MgAgAu4Zn2 [R-3m] was studied in r²SCAN, where its mean Bader basin volume (Mg) equals 5.3 Å³, its mean Bader basin volume (Ag) equals 15.4 Å³, its mean Bader basin volume (Au) equals 21.8 Å³ and its mean Bader basin volume (Zn) equals 12.1 Å³.